Calculated properties

crystal  system  functional  remark  result
bare (001) face of silicon in its (2×1) phase  reaction NH3(g) → NH2* + H* (dissociative adsorption) at facing atoms of two dimer rows (bare Si and bare Si), lateral cell size 2.36 nm²  RPBE//r2SCAN+rVV10  not checked against measurements  adsorption energy before reaction (negative if bound) -1.09 eV
α-cristobalite SiO₂(101) terminated by 4.9 non-geminal single silanol groups per nm²  reaction O-MoCl4* + GeH4 → O-MoHCl3* + GeH3Cl (ligand swap with a co-reactant; following O-H* + MoCl5 → O-MoCl4* + HCl; the grafted Mo is bonded to one O of the surface), lateral cell area of 1.63 nm²  r2SCAN+rVV10  not checked against measurements  adsorption energy before reaction (negative if bound) -0.17 eV; reaction energy (from the separated reactants to the separated products) 0.39 eV; reaction energy (from the separated reactants to the adsorbed products, before desorption) -0.22 eV; desorption energy of the gaseous product 0.61 eV